Calculated properties

With transition-state theory on rev-vdW-DF2//r²SCAN+rVV10, we obtain for ZrCl4 adsorbed on a full inhibitor layer of (dimethylamino)trimethylsilane (bound by SiMe3(NMe2) + H* → SiC3H9* + C2H7N; 2.8 per nm²), less one molecule per cell, on amorphous SiO2 with 4.1 OH per nm² (1.45 nm² cell) (remark: not checked against measurements; one patch of a glass that a learned potential made; the slab has a lower form; with estimated vibrations) an E_a(molecular desorption, 250 °C) in the Arrhenius rate law of 0.72 eV, a log10 k_des (k_des in s⁻¹) for desorption of the intact molecule at 150 °C of 8.7, a log10 k_des (k_des in s⁻¹) for desorption of the intact molecule at 250 °C of 10.4 and a log10 k_des (k_des in s⁻¹) for desorption of the intact molecule at 350 °C of 11.5. With transition-state theory on rev-vdW-DF2//r²SCAN+rVV10, we obtain for RuO4 adsorbed on non-crystalline Al2O3 with 7.2 surface OH groups per square nanometer (in-plane cell area 1.11 nm²) (remark: not checked against measurements; includes a surface proton's move; one patch of a glass that a learned potential made; the slab has a lower form) an E_a(molecular desorption, 250 °C) in the Arrhenius rate law of 0.57 eV, a log10 k_des (k_des in s⁻¹) for desorption of the intact molecule at 150 °C of 9.1, a log10 k_des (k_des in s⁻¹) for desorption of the intact molecule at 250 °C of 10.4, a log10 k_des (k_des in s⁻¹) for desorption of the intact molecule at 350 °C of 11.3 and a log10 k_des (k_des in s⁻¹) for desorption of the intact molecule at 450 °C of 11.9. Calculations on bis(cyclopentadienyl)ruthenium adsorbed on TiN(111) with a full monolayer of O at the next-layer N lattice sites and 1/3 ML H bonded to O (in-plane cell area 0.93 nm²) with transition-state theory on r²SCAN+rVV10 (remark: not checked against measurements) yield an E_a(molecular desorption, 250 °C) in the Arrhenius rate law of 0.84 eV, a log10(ν_des / s⁻¹) for desorption of the intact molecule at 250 °C of 16.6, a log10 k_des (k_des in s⁻¹) for desorption of the intact molecule at 150 °C of 6.6, a log10 k_des (k_des in s⁻¹) for desorption of the intact molecule at 250 °C of 8.5, a log10 k_des (k_des in s⁻¹) for desorption of the intact molecule at 350 °C of 9.8 and a log10 k_des (k_des in s⁻¹) for desorption of the intact molecule at 450 °C of 10.7. With transition-state theory on ωB97M-V//r²SCAN+rVV10, we obtain for tetrakis(ethylmethylamido)hafnium adsorbed on a full inhibitor layer of acetylacetone (enol) (bound by Hacac + OH* → C5H7O2* + H2O; 3.3 per nm²), less one molecule per cell, on non-crystalline HfO2 with 6.7 surface OH groups per square nanometer (in-plane cell area 1.19 nm²) (remark: not checked against measurements; crowded by its periodic images; one patch of a glass that a learned potential made; with estimated vibrations) an E_a(molecular desorption, 250 °C) in the Arrhenius rate law of 1.02 eV, a log10 k_des (k_des in s⁻¹) for desorption of the intact molecule at 150 °C of 8.3, a log10 k_des (k_des in s⁻¹) for desorption of the intact molecule at 250 °C of 10.7 and a log10 k_des (k_des in s⁻¹) for desorption of the intact molecule at 350 °C of 12.2. Calculations on bis(acetylacetonato)dioxomolybdenum adsorbed on AlN(0001), with NH2 on three in four of the top Al atoms and NH3 on the rest (1.00 nm² cell) with transition-state theory on HSE06-D3(BJ)//r²SCAN+rVV10 (remark: not checked against measurements; crowded by its periodic images; the polar slab has an unscreened field) yield an E_a(molecular desorption, 250 °C) in the Arrhenius rate law of 0.99 eV, a log10 k_des (k_des in s⁻¹) for desorption of the intact molecule at 150 °C of 7.3, a log10 k_des (k_des in s⁻¹) for desorption of the intact molecule at 250 °C of 9.6, a log10 k_des (k_des in s⁻¹) for desorption of the intact molecule at 350 °C of 11.1 and a log10 k_des (k_des in s⁻¹) for desorption of the intact molecule at 450 °C of 12.2. Calculations on bis(ethylcyclopentadienyl)ruthenium adsorbed on a full inhibitor layer of butanethiol (bound by BuSH → C4H9* + S* + ½ H2; 2.7 per nm²) on bare tungsten(110) (in-plane cell area 1.48 nm²) with transition-state theory on rev-vdW-DF2//r²SCAN+rVV10 (remark: not checked against measurements; with estimated vibrations) yield an E_a(molecular desorption, 250 °C) in the Arrhenius rate law of 0.71 eV, a log10 k_des (k_des in s⁻¹) for desorption of the intact molecule at 150 °C of 9.8, a log10 k_des (k_des in s⁻¹) for desorption of the intact molecule at 250 °C of 11.4 and a log10 k_des (k_des in s⁻¹) for desorption of the intact molecule at 350 °C of 12.5. Calculations on H2O adsorbed on a full inhibitor layer of aniline (bound by aniline + OH* → C6H6N* + H2O; 2.7 per nm²) on non-crystalline TiO2 with 4.1 surface OH groups per square nanometer (in-plane cell area 1.46 nm²) with transition-state theory on HSE06-D3(BJ)//r²SCAN+rVV10 (remark: r2SCAN+rVV10 missed its lab check on layers' densities and losses; one patch of a glass that a learned potential made) yield an E_a(molecular desorption, 250 °C) in the Arrhenius rate law of 0.51 eV, a log10 k_des (k_des in s⁻¹) for desorption of the intact molecule at 150 °C of 10.0, a log10 k_des (k_des in s⁻¹) for desorption of the intact molecule at 250 °C of 11.2, a log10 k_des (k_des in s⁻¹) for desorption of the intact molecule at 350 °C of 12.0 and a log10 k_des (k_des in s⁻¹) for desorption of the intact molecule at 450 °C of 12.5. Calculations on (cyclopentadienyl)tris(dimethylamido)hafnium adsorbed on a full inhibitor layer of CF3COOH (bound by CF3COOH → C2O2F3* + ½ H2; 6.1 per nm²), less one molecule per cell, on bare copper(111) (in-plane cell area 1.48 nm²) with transition-state theory on rev-vdW-DF2//r²SCAN+rVV10 (remark: not checked against measurements; the adsorbed precursor is ionized, so this holds only at about one per cell; with estimated vibrations) yield an E_a(molecular desorption, 250 °C) in the Arrhenius rate law of 0.83 eV, a log10 k_des (k_des in s⁻¹) for desorption of the intact molecule at 150 °C of 9.1, a log10 k_des (k_des in s⁻¹) for desorption of the intact molecule at 250 °C of 11.1 and a log10 k_des (k_des in s⁻¹) for desorption of the intact molecule at 350 °C of 12.3. With transition-state theory on r²SCAN+rVV10, we obtain for diethyl sulfide adsorbed on a-Si3N4 slab terminated by NH2 (4.3 nm⁻²) and NH (4.3 nm⁻²) (in-plane cell area 1.16 nm²) (remark: not checked against measurements; one patch of a glass that a learned potential made; the slab has a lower form) an E_a(molecular desorption, 250 °C) in the Arrhenius rate law of 0.55 eV, a log10(ν_des / s⁻¹) for desorption of the intact molecule at 250 °C of 16.3, a log10 k_des (k_des in s⁻¹) for desorption of the intact molecule at 150 °C of 9.7, a log10 k_des (k_des in s⁻¹) for desorption of the intact molecule at 250 °C of 10.9, a log10 k_des (k_des in s⁻¹) for desorption of the intact molecule at 350 °C of 11.8 and a log10 k_des (k_des in s⁻¹) for desorption of the intact molecule at 450 °C of 12.4. Calculations on (cyclopentadienyl)tris(dimethylamido)hafnium adsorbed on hydroxylated ZrO2(-111) in the monoclinic phase, with 4.5 bridging OH/nm² (in-plane cell area 1.33 nm²) with transition-state theory on ωB97M-V//r²SCAN+rVV10 (remark: not checked against measurements; a lower, reacted state exists; includes a rearrangement of the surface) yield an E_a(molecular desorption, 250 °C) in the Arrhenius rate law of 1.42 eV, a log10 k_des (k_des in s⁻¹) for desorption of the intact molecule at 150 °C of 5.9, a log10 k_des (k_des in s⁻¹) for desorption of the intact molecule at 250 °C of 9.2, a log10 k_des (k_des in s⁻¹) for desorption of the intact molecule at 350 °C of 11.4 and a log10 k_des (k_des in s⁻¹) for desorption of the intact molecule at 450 °C of 12.9. With transition-state theory on optB88-vdW//r²SCAN+rVV10, we obtain for (cyclopentadienyl)tris(dimethylamido)hafnium adsorbed on a full inhibitor layer of diethyl sulfide (bound by Et2S → C2H5S* + C2H5*; 2.5 per nm²) on bare ruthenium(0001) (in-plane cell area 1.57 nm²) (remark: not checked against measurements; with estimated vibrations) an E_a(molecular desorption, 250 °C) in the Arrhenius rate law of 0.99 eV, a log10 k_des (k_des in s⁻¹) for desorption of the intact molecule at 150 °C of 7.3, a log10 k_des (k_des in s⁻¹) for desorption of the intact molecule at 250 °C of 9.6 and a log10 k_des (k_des in s⁻¹) for desorption of the intact molecule at 350 °C of 11.1. With transition-state theory on ωB97M-V//r²SCAN+rVV10, we obtain for HfCl4 adsorbed on a full inhibitor layer of butylphosphonic acid (bound by BuPO3H2 + H* → PC4H10O3* + H2; 5.1 per nm²) on dimerized Si(100)-(2×1) surface saturated with one H atom per dimer atom (in-plane cell area 1.18 nm²) (remark: not checked against measurements; with estimated vibrations) an E_a(molecular desorption, 250 °C) in the Arrhenius rate law of 0.50 eV, a log10 k_des (k_des in s⁻¹) for desorption of the intact molecule at 150 °C of 10.4, a log10 k_des (k_des in s⁻¹) for desorption of the intact molecule at 250 °C of 11.6 and a log10 k_des (k_des in s⁻¹) for desorption of the intact molecule at 350 °C of 12.4. Calculations on MoO2Cl2 adsorbed on a full inhibitor layer of (diethylamino)trimethylsilane (bound by SiMe3(NEt2) → C4H10N* + SiC3H9*; 1.3 per nm²) on bare molybdenum(110) (in-plane cell area 1.54 nm²) with transition-state theory on r²SCAN+rVV10 (remark: not checked against measurements; with estimated vibrations) yield an E_a(molecular desorption, 400 °C) in the Arrhenius rate law of 1.31 eV, a log10(ν_des / s⁻¹) for desorption of the intact molecule at 400 °C of 18.2, a log10 k_des (k_des in s⁻¹) for desorption of the intact molecule at 250 °C of 5.5, a log10 k_des (k_des in s⁻¹) for desorption of the intact molecule at 400 °C of 8.4 and a log10 k_des (k_des in s⁻¹) for desorption of the intact molecule at 550 °C of 10.1. With transition-state theory on optB88-vdW//r²SCAN+rVV10, we obtain for aniline adsorbed on (0001)-oriented 4H-SiC whose topmost Si atoms each carry one chemisorbed H (in-plane cell area 0.98 nm²) (remark: not checked against measurements; on the hexagonally stacked one of this polytype's two terraces) an E_a(molecular desorption, 250 °C) in the Arrhenius rate law of 0.46 eV, a log10 k_des (k_des in s⁻¹) for desorption of the intact molecule at 150 °C of 10.8, a log10 k_des (k_des in s⁻¹) for desorption of the intact molecule at 250 °C of 11.9, a log10 k_des (k_des in s⁻¹) for desorption of the intact molecule at 350 °C of 12.6 and a log10 k_des (k_des in s⁻¹) for desorption of the intact molecule at 450 °C of 13.1.